Simulation summary

r2SCAN predicts that brittle cleavage parallel to the (100) crystallographic plane of tetragonal MoSi₂ [I4/mmm] (C11b-type structure) (remark: this method missed its lab check; leaves out plastic flow and lattice trapping) has a mode I critical stress intensity factor from the Griffith criterion, minimized over crack-front directions of 1.51 MPa m^0.5 and a mode I critical stress intensity factor from the Griffith criterion, maximized over crack-front directions of 1.54 MPa m^0.5.

r2SCAN gives brittle cleavage parallel to the (0001) crystallographic plane of hexagonal Si₃N₄ [P6₃/m] (β-Si₃N₄ type) (remark: this method missed its lab check; may depend on the slab's thickness; leaves out plastic flow and lattice trapping) a critical mode-I stress intensity factor from the Griffith criterion of 1.54 MPa m^0.5.